Simulation summary

[r2SCAN+U] Sc3TiO6 [P-1]: me* (12° from [100]) = 2.1 m_e, electron effective mass at 19° from the normal to the ac plane = 4.1 m_e, effective electron mass at 19° to the c direction = 12 m_e
[DFT (r2SCAN)] AuPO4 [I-4]: electron eff. mass (ab plane) = 3.4 m_e, electron m* (∥ c) = 5.2 m_e
[r2SCAN+rVV10] CsCoNpS3 [Cmcm]: electron m* (∥ c) = 0.66 m_e, effective mass of electrons along the crystallographic a axis = 4.6 m_e
[DFT (r2SCAN)] BaCu2Ge3O9·H2O [Cmcm]: effective mass of electrons along the crystallographic a axis = 1.8 m_e, electron m* (∥ c) = 8.9 m_e, electron m* (∥ b) = 15 m_e
[DFT (r2SCAN)] Zn2OS [I-42d]: electron eff. mass (ab plane) = 0.20 m_e, electron m* (∥ c) = 0.19 m_e
[DFT (r2SCAN)] TlZnRhF6 [Imma]: electron m* (∥ b) = 1.1 m_e, effective mass of electrons along the crystallographic a axis = 14 m_e, electron m* (∥ c) = 15 m_e
[DFT (r2SCAN)] Bi3B7O12 [P-1]: me* at 7° from b = 0.57 m_e, electron effective mass along an axis tilted 18 degrees from [10−1] = 0.87 m_e, electron effective mass along an axis tilted 10 degrees from [101] = 1.2 m_e
[DFT (r2SCAN)] NaTcO(PO4) [C2/c]: mn* at 2° to the bc-plane normal = 5.8 m_e, electron m* (∥ b) = 7.8 m_e, effective electron mass at 2° to the c direction = 33 m_e
[DFT (r2SCAN)] TlPm(SeO4)2 [C2/m]: electron m* (∥ b) = 0.57 m_e, electron effective mass along an axis tilted 20 degrees from [10−1] = 0.86 m_e, effective electron mass at 22° to the ab-plane normal = 1.6 m_e
[DFT (r2SCAN)] Eu2GeS4 [P21/m]: electron m* (∥ b) = 0.50 m_e, electron effective mass along an axis tilted 9 degrees from [10−1] = 0.56 m_e, electron effective mass along an axis tilted 2 degrees from [101] = 0.97 m_e
[r2SCAN+rVV10] PbBAsS4 [P21]: electron m* (∥ b) = 0.37 m_e, effective electron mass at 7° to the c direction = 0.58 m_e, mn* at 7° to the bc-plane normal = 0.95 m_e
[DFT (r2SCAN)] Li3UV2S6 [C2/m]: me* (4° from [100]) = 2.8 m_e, electron m* (∥ b) = 3.5 m_e, effective electron mass at 4° to the ab-plane normal = 5.1 m_e
[r2SCAN+rVV10] C6H6N4Ni [Pbcn]: electron m* (∥ b) = 0.76 m_e, effective mass of electrons along the crystallographic a axis = 1.0 m_e
[r2SCAN+rVV10] C10H13Cl3S2Se [P-1]: electron effective mass at 7° from the normal to the ac plane = 15 m_e, electron effective mass along an axis tilted 23 degrees from [10−1] = 41 m_e
[r2SCAN+U] Tutton salt K2Ni(SO4)2·6H2O: electron m* (∥ b) = 25 m_e, electron m* (∥ c) = 46 m_e
[r2SCAN+U] Tl2WF6 [P21/c]: electron m* (∥ b) = 28 m_e, effective electron mass at 3° to the c direction = 30 m_e
[r2SCAN+rVV10] Rb3Ce2YTe6 [C2/m]: effective mass of electrons along the crystallographic a axis = 13 m_e, electron m* (∥ b) = 13 m_e
[r2SCAN+rVV10] Np2O5Cl4 [P-1]: electron m* (∥ c) = 29 m_e
[DFT (r2SCAN)] NaSi3As3 [Pbam]: electron m* (∥ c) = 0.28 m_e, effective mass of electrons along the crystallographic a axis = 1.1 m_e, electron m* (∥ b) = 1.7 m_e
[r2SCAN+rVV10] RbNaTe [P4/nmm]: electron eff. mass (ab plane) = 0.26 m_e, electron m* (∥ c) = 0.24 m_e
[r2SCAN+rVV10] CmTeI [Pmmn]: electron m* (∥ b) = 1.8 m_e, effective mass of electrons along the crystallographic a axis = 2.3 m_e, electron m* (∥ c) = 4.8 m_e
[r2SCAN+rVV10] C7H15NO10Zn [P-1]: electron effective mass along an axis tilted 2 degrees from [011] = 1.3 m_e, electron effective mass along an axis tilted 18 degrees from [1−11] = 30 m_e
[r2SCAN+U] MnInO3 [P63cm]: electron eff. mass (ab plane) = 0.62 m_e, electron m* (∥ c) = 3.1 m_e
[r2SCAN+rVV10] KAcTeSe [R3m]: electron eff. mass (ab plane) = 0.50 m_e, electron m* (∥ c) = 0.62 m_e
[r2SCAN+rVV10] C18H16Cl4N2O2 [P-1]: mn* at 20° to the bc-plane normal = 0.58 m_e, electron effective mass along an axis tilted 20 degrees from [111] = 1.8 m_e, electron effective mass at 13° from the normal to the ac plane = 4.5 m_e
[r2SCAN+rVV10] Cs2PoI4 [I4/mmm]: electron eff. mass (ab plane) = 0.38 m_e, electron m* (∥ c) = 18 m_e
[r2SCAN+U] Mn3O5(OH) [Cm]: effective electron mass at 34° to the ab-plane normal = 1.7 m_e, electron m* (∥ b) = 2.5 m_e, electron effective mass along an axis tilted 17 degrees from [10−1] = 37 m_e
[r2SCAN+rVV10] Ba2SnS4 [P21/m]: electron m* (∥ b) = 0.43 m_e, effective electron mass at 18° to the c direction = 0.63 m_e, mn* at 18° to the bc-plane normal = 0.97 m_e
[DFT (r2SCAN)] Ag2Sc2GeO6 [C2/m]: effective electron mass at 6° to the ab-plane normal = 0.41 m_e, conduction-band effective mass normal to that direction = 0.90 m_e
[r2SCAN+rVV10] EuAl2Br8 [P2/c]: effective electron mass at 2° to the c direction = 0.31 m_e, electron m* (∥ b) = 0.46 m_e, mn* at 2° to the bc-plane normal = 0.99 m_e
[DFT (r2SCAN)] ordered NaBr0.5Cl0.5O3 [P21]: electron m* (∥ b) = 5.3 m_e, electron effective mass along an axis tilted 16 degrees from [10−1] = 6.1 m_e, electron effective mass along an axis tilted 16 degrees from [101] = 40 m_e
[DFT (r2SCAN)] RbNa2GaO3 [Cmcm]: electron m* (∥ c) = 0.35 m_e, effective mass of electrons along the crystallographic a axis = 0.37 m_e, electron m* (∥ b) = 0.40 m_e